- amorphous SiO₂ surface with an OH density of 4.1 nm⁻², reaction O-H* + Hf(NO3)4 → O-Hf(NO3)3* + HNO3, 1.45 nm² cell, gas at 10 Pa: transition-state theory on r2SCAN+rVV10 (remark: not checked against measurements; one patch of a glass that a learned potential made; the slab has a lower form) Arrhenius activation energy of desorption of the gaseous product (250 °C) 0.63 eV, log10 of the prefactor of desorption of the gaseous product in s⁻¹ (250 °C) 18.0, log10 of the rate constant of desorption of the gaseous product in s⁻¹ (250 °C) 11.9
- β-Si3N4(0001) with 6.0 OH and 6.0 NH per nm², reaction O-H* + HfI4 → O-HfI3* + HI, 1.50 nm² cell, gas at 10 Pa: transition-state theory on rev-vdW-DF2//r2SCAN+rVV10 (remark: not checked against measurements; the slab has a lower form) Arrhenius activation energy of desorption of the gaseous product (250 °C) 0.29 eV, log10 of the rate constant of desorption of the gaseous product in s⁻¹ (250 °C) 11.8
- OH-covered m-HfO₂(1̄11) (terminal hydroxyls: 2.3 nm⁻², bridging hydroxyls: 2.3 nm⁻²), reaction OH* + aniline → NHPh* + H2O, 1.31 nm² cell, gas at 10 Pa: transition-state theory on ωB97M-V//r2SCAN+rVV10 (remark: not checked against measurements; with estimated vibrations) Arrhenius activation energy of desorption of the gaseous product (250 °C) 1.00 eV, log10 of the rate constant of desorption of the gaseous product in s⁻¹ (250 °C) 6.9
- Ru (0001), bare, reaction [C5H5N]* + Ru(dmbd)(CO)3 → [C5H5N]Ru(dmbd)(CO)2* + CO (Ru(dmbd)(CO)3 = tricarbonyl(2,3-dimethylbutadiene)ruthenium) at a full inhibitor layer of pyridine (bound by pyridine → pyridine*; 2.5 per nm²), 1.57 nm² cell, gas at 10 Pa: transition-state theory on r2SCAN+rVV10 (remark: not checked against measurements; with estimated vibrations) Arrhenius activation energy of desorption of the gaseous product (250 °C) 0.21 eV, log10 of the prefactor of desorption of the gaseous product in s⁻¹ (250 °C) 15.0, log10 of the rate constant of desorption of the gaseous product in s⁻¹ (250 °C) 13.0
- amorphous Ta₂O₅ surface with an OH density of 4.7 nm⁻², reaction C4H10O3P* + H2O → BuPO3H2 + OH* at a full inhibitor layer of butylphosphonic acid (bound by BuPO3H2 + OH* → PC4H10O3* + H2O; 4.7 per nm²), 1.27 nm² cell, gas at 10 Pa: transition-state theory on ωB97M-V//r2SCAN+rVV10 (remark: r2SCAN+rVV10 missed its lab check on layers' densities and losses; one patch of a glass that a learned potential made; the reference surface relaxed to a lower form; the slab has a lower form) Arrhenius activation energy of desorption of the gaseous product (250 °C) 1.98 eV, log10 of the rate constant of desorption of the gaseous product in s⁻¹ (250 °C) 2.9
- amorphous Al₂O₃ surface with an OH density of 7.2 nm⁻², reaction O-H* + GaMe3 → O-GaMe2* + CH4 (GaMe3 = trimethylgallium), 1.11 nm² cell, gas at 10 Pa: transition-state theory on HSE06-D3(BJ)//r2SCAN+rVV10 (remark: not checked against measurements; one patch of a glass that a learned potential made; the slab has a lower form) Arrhenius activation energy of desorption of the gaseous product (250 °C) 0.12 eV, log10 of the rate constant of desorption of the gaseous product in s⁻¹ (250 °C) 11.3